With WC, we obtain for the hafnium gallium silicide Hf2GaSi3 (space group R-3m, No. 166) a mean density of states in a window of roughly ±0.2 eV centred on EF of 0.500 states/eV per atom.